First-principles data

Q: What does r²SCAN on HSE06 geometries give for Ge on Si's site next to interstitial O in beta-Si3N4 (P63/m) (charge -1, spin 1/2, about C1 symmetry) (remark: this charge is never the stable one)?
A: The total germanium spin population is 0.00 electrons, the total nitrogen spin population is 0.29 electrons, the total oxygen spin population is 0.72 electrons and the total silicon spin population is -0.01 electrons.

Task: estimate the PBEsol on HSE06 geometries result for a N–H defect pair (N_O–H_i) in rutile germania (P42/mnm) (net charge +1, electron spin 1/2, roughly Cs local symmetry).
Answer: total germanium spin population -0.02 electrons, total hydrogen spin population 0.00 electrons, total nitrogen spin population 0.77 electrons and total oxygen spin population 0.24 electrons

Task: estimate the DD-PBE0 on HSE06 geometries result for Ge on Si's site next to a vacancy of Si in diamond cubic Si (Fd-3m) (charge -1, spin 3/2, about C3v symmetry) (remark: the ground state is unsure).
Answer: total germanium spin population 0.28 electrons and total silicon spin population 2.72 electrons

Task: estimate the r²SCAN on HSE06 geometries result for H at an interstitial site in zinc-blende SiGe (chemically ordered alloy, defect charge 0, spin state S = 1/2, approximate point group C3v) (remark: this charge is never the stable one; probably depends on the cell's size; sensitive to the k-mesh).
Answer: total germanium spin population 0.56 electrons, total hydrogen spin population 0.03 electrons and total silicon spin population 0.41 electrons

Task: estimate the PBEsol on HSE06 geometries result for Ge at the Si position in alpha-quartz silicon dioxide (-1 charge state, S = 1/2, symmetry close to C1) (remark: a lower, rearranged state exists).
Answer: total germanium spin population 0.41 electrons, total oxygen spin population 0.55 electrons and total silicon spin population 0.03 electrons

Q: What does r²SCAN on HSE06 geometries give for a vacancy–O defect pair (V_Ge–O_i) in germanium (experimental lattice parameters, q = -1, S = 1/2, approximately Cs symmetry) (remark: probably depends on the cell's size; sensitive to the k-mesh)?
A: The total germanium spin population is 0.97 electrons and the total oxygen spin population is 0.03 electrons.